First-principles data

the (11-20) Zn3InGaO6 surface in R3m, no. 160 (terminated by Zn3InGaO6 over Zn3InGaO6, from the bulk band edges) was studied in r2SCAN, where its ionization potential (IP) equals 6.03 eV. Within HSE06, the (11-1) SnGe2O6 surface in C2/c, no. 15 (terminated by O over Ge, from the bulk band edges) is found to have an ionization potential (IP) of 9.83 eV. Within HSE06, the (10-12) surface of Ca2SnSe3 in P-3m1 (ending in Ca2SnSe3 over Ca2SnSe3, from the bulk band edges) is found to have an ionization potential (IP) of 4.19 eV. When SnO (P4/nmm) is measured, the ionisation energy is 4.65 eV (film, p-type, measured in air, photoelectron spectroscopy in air). the (110) SnO surface in Cmce, no. 64 (terminated by O over Sn, pattern: 1 of 2 that end so, from the bulk band edges) was studied in HSE06, where its ionization potential (IP) equals 5.32 eV.